DFT results

[r2SCAN+U] VZn₂O₄ (space group C2/m, No. 12): E_f = -1.97 eV/atom
[r2SCAN+rVV10] Be₂CsBr₅ (space group C2, No. 5): distance to the convex hull = 0.0 meV atom⁻¹, cohesive energy Ec = 3.41 eV/atom, crystal density = 3.99 g/cm^3